First-principles data

DFT-r2SCAN gives C on Ge's site next to interstitial F in diamond-cubic Ge in Fd-3m (at the measured lattice, charge -1, C2v symmetry, atom: the defect's C, with 4 Ge as neighbours) (remark: the cell may be too small) an Einstein frequency along the stiffest axis (all other atoms fixed) of 539 cm-1, an Einstein-oscillator wavenumber ν̃_E for one atom vibrating along its second-stiffest axis in an otherwise rigid lattice of 510 cm-1 and a single-atom vibrational frequency in the softest direction with all other atoms frozen of 480 cm-1.

DFT-r2SCAN gives intergranular diffusion of Th along the Σ5 (310)[001] symmetrical tilt boundary in fcc Ir (remark: this method missed its lab check) a [001] diffusion activation energy, migration plus any defect formation of 4.02 eV, a [1-30] diffusion activation energy, migration plus any defect formation of 3.73 eV, an activation energy difference relative to bulk diffusion, along the easiest direction of 0.73 eV and a lowest grain-boundary diffusion activation energy relative to bulk, including the segregation energy of -3.23 eV.

PBE0-D3(BJ) on r2SCAN+rVV10 geometries gives one HCl molecule in a-SiO2 (normal density, bond-switching model) (site of lowest insertion energy in one supercell, nearest atom of the unperturbed glass 3.1 Å from its center, tightest contact H–O 1.89 Å) (remark: not checked against measurements; the glass is a bond-switching model) a solution energy (relative to the free gas, negative if bound) of -0.37 eV.

RPBE//r2SCAN+rVV10 gives the ligand transfer Cl* + SiI(CH3)3 → I* + SiCl(CH3)3, which hands I to a top Ni atom (originally bonded to 5 Cl) on (10-14) NiCl2 surface (cell area 1.44 nm²) (remark: not checked against measurements; includes a rearrangement after desorption) a product desorption energy of -1.00 eV.

rev-vdW-DF2 gives the reaction Cu(hfac)2(g) + 2 [Al(CH3)2Cl]2(g) + 21/2 H2(g) → CuAl(s) + Al(hfac)(CH3)2(g) + 2 Al(CH3)Cl2(g) + CH3CCH(g) + C2H4(g) + 4 CH4(g) + 2 H2O(g) + 6 HF(g) (hfac: hexafluoroacetylacetonate) (remark: this method missed its lab check, putting depositions too far uphill) a reaction energy from total electronic energies of -5.72 eV, a reaction free energy ΔG(T = 200 °C, pi = 1 bar for each gas) of -7.90 eV, a reaction free energy ΔG(T = 300 °C, pi = 1 bar for each gas) of -8.62 eV and a reaction free energy ΔG(T = 400 °C, pi = 1 bar for each gas) of -9.30 eV.

PBEsol on HSE06 geometries gives the lanthanum-oxygen pair (La_Al–O_i) in α-aluminium oxide in R-3c (charge +2, spin 1, about C1 symmetry, nucleus: Al with 5 O at 1.78 to 2.02 Å, 2.26 Å from the atom with the most spin) a ²⁷Al nuclear quadrupole coupling constant (NQCC) of -8.51 MHz and a local spin population from Voronoi analysis of -0.002 electrons.

DFT-PBEsol predicts that KTaO3 (perovskite) (single-domain (111) film, -2% epitaxial strain, R-3m phase, pseudocubic setting a ≤ b ≤ c, T = 0 K, fixed strain) (remark: the same calculation in r2SCAN+rVV10 missed its lab check; the soft mode is very sensitive to the pseudopotentials) has an average static permittivity ⟨εs⟩ of 137, an out-of-plane static κ of 176, a total (electronic + ionic) dielectric constant along a of 137, a static relative permittivity along the b axis of 137 and an εc(0) of 137.

rev-vdW-DF2//r2SCAN+rVV10 gives a neutral Al atom on Ge's site in clean Ge(001)-(2×1) (surface supercell of 1.28 nm²) (remark: r2SCAN+rVV10 missed its lab check) a segregation energy from the ninth to the second atomic layer, negative if favourable of 0.04 eV.